Computed values

[r2SCAN+rVV10] Cu(AsF6)2 in P-1: magnetization M = 0.00 μ_B/atom
[HSE] cubic scandium oxide in Ia-3, vacancy-silicon pair (VSc–SiSc) (remark: the host may rearrange around Si_Sc–v_Sc(+1)): transition level ε(+1/−2) measured from the VBM = 1.80 eV, transition level ε(+1/−2) measured down from the CBM = 3.90 eV
[r2SCAN+rVV10] α-iodic acid(001) surface, O termination above I: E_surf = 0.53 J/m^2
[HSE] alpha-lanthanum sulfide, lanthanum self-interstitial (La(i)) (remark: further charges may be stable): transition level ε(+3/+2) measured from the VBM = 1.56 eV, transition level ε(+3/+2) measured down from the CBM = 0.17 eV, transition level ε(+2/+1) measured from the VBM = 1.65 eV, transition level ε(+2/+1) measured down from the CBM = 0.08 eV, transition level ε(+1/0) measured from the VBM = 1.71 eV, transition level ε(+1/0) measured down from the CBM = 0.02 eV
[r2SCAN with HSE06 band edges] ordered Cd0.5Zn0.5S in P-4m2, hydrogen interstitial (H(i)), at the allowed chemical potentials that minimize its formation energy: defect formation energy E^f for a mid-gap Fermi level = 1.50 eV
[DD-RSH-CAM] Cu2SiSeS2 in Imm2, copper vacancy defect (VCu): transition level ε(0/−1) measured from the VBM = 0.06 eV, transition level ε(0/−1) measured down from the CBM = 1.60 eV
[r²SCAN] ordered Sr2Mg0.5Zn0.5(100) surface in P4/mmm, a half-occupied layer of Sr2Mg termination above Sr2Zn: direction-averaged surface stress (tensile positive) = 0.0 N/m
[r²SCAN] ordered TiGe0.25Si1.75 in I212121, Ta as a dilute alloying solute (remark: it replaces Ti; with a chemical potential of -1.54 eV for the replaced atom): impurity solution energy relative to its pure element = -1.44 eV
[r²SCAN] orthorhombic neodymium gallate, Ga_Nd–Nd_Ga double antisite, charge: 0 (remark: ends as another defect, in which an exchanged atom lies far from the site that it was given): close anti-site pair energy = 4.39 eV
[r²SCAN] La10Si8O3 in P6/mmm, dilute N solute on O's site (remark: with a chemical potential of -5.82 eV for the replaced atom): impurity solution energy relative to its pure element = -2.88 eV
[r²SCAN] Mg3W2Al18(110) surface in Fd-3m, 3 Al termination above 2 Al and, on the other side, Mg2WAl4 termination above 3 Al: surface energy γ̄ (mean of top and bottom surfaces) = 1.30 J/m^2, average isotropic surface stress (positive = tensile) = 1.5 N/m
[HSE] Mg0.745Pb0.255S in Fm-3m, disordered solid solution: theoretical energy band gap = 2.58 eV
[r²SCAN] Mg2NiCu3 in R-3m, (01-12) surface, ending in half a plane of Cu over Mg: direction-averaged surface stress (tensile positive) = 1.1 N/m
[HSE] SrTiO3 in P4mm, Nb on Ti's site (remark: By its imaginary polar vibration the perfect crystal would distort at 0 K, and these numbers are for the undistorted form): transition level ε(+1/0) measured from the VBM = 3.36 eV, transition level ε(+1/0) measured down from the CBM = 0.00 eV
[HSE] Ca2Ge7O16 in P-4b2, (100) surface, ending in O over O and Ge, from the bulk band edges: electron affinity χ = 3.96 eV
[r2SCAN with HSE06 band edges] Y3BiO7 in P-1, interstitial O, in equilibrium with the phases into which the crystal would decompose: energy of formation for net charge +2 with the electron chemical potential at the VBM = -0.15 eV, energy of formation for net charge 0 with the electron chemical potential at the VBM = 1.29 eV, energy of formation for net charge -1 with the electron chemical potential at the VBM = 3.68 eV, energy of formation for net charge -2 with the electron chemical potential at the VBM = 4.93 eV